Calculated properties

## trigonal ZrSnS3Se (P3m1, trigonal), uniaxial [1-100] strain of +1.5%
GW (G0W0@LDA) results
calculated band gap: 0.8 eV

## orthorhombic KCu2NbSe4 (Ama2, orthorhombic), at 1 GPa
SCAN results
calculated band gap: 1.6 eV

## WMoSe4, sheet, +2% biaxial strain in its plane
HSE03 results
calculated band gap: 1.7 eV

## monoclinic As2STe2 (Cm, monoclinic)
r2SCAN+D3(BJ) results
calculated band gap: 0.3 eV

## HgZn4S5 (R3m), +3.6% shear strain between [0001] and [11-20]
PBEsol results
calculated band gap: 0.8 eV

## monoclinic Ga8Te3Se3S2 (Cm, monoclinic), uniaxially strained by +4.5% along [010], zero transverse strain
HSE06@PBE results
calculated band gap: 0.9 eV

## orthorhombic W2MoO9 (Cmmm, orthorhombic), +2.4% isotropic strain within the (001) plane
HSE06@PBE results
calculated band gap: 1.8 eV

## orthorhombic MgCo2O3 (Imm2, orthorhombic)
PBE results
remark: not the ground state; doubtful: the gap is so narrow that the bands may be crossed or inverted
calculated band gap: 0.0 eV

## trigonal Sb2O3 (P-3m1, trigonal)
r2SCAN+D4 results
calculated band gap: 0.6 eV
experiment: Sb2O3 (senarmontite, Fd-3m): band gap = 4.2 eV

## dolomite-type SrB2SnO6
GW (G0W0@PBE) results
calculated band gap: 6.3 eV

## WSe2, 2D form
WC results
calculated band gap: 1.5 eV

## rhombohedral PtNi2TeO6 (R3, rhombohedral), uniaxial [11-20] strain of -2.4%
PBE results
calculated band gap: 0.3 eV

## ZrO2 (P42/nmc), -3% uniaxial strain along [001]
GW (G0W0@PBE) results
calculated band gap: 5.1 eV
experiment: unstrained ZrO2 (tetragonal, P42/nmc): band gap = 5.8 eV

## α-Rh2O3, biaxially strained by +1.5% in the (10-10) plane, cell otherwise fixed
revTPSS results
calculated band gap: 0.7 eV
experiment: unstrained Rh2O3 (corundum, R-3c): optical gap = 1.22 eV (298 K, indirect, reflectance)

## orthorhombic RbScHf2O6 (Amm2, orthorhombic)
r2SCAN results
calculated band gap: 3.9 eV

## AuInSeTe (R3m), +2.4% uniaxial strain along [0001]
rVV10 results
calculated band gap: 0.0 eV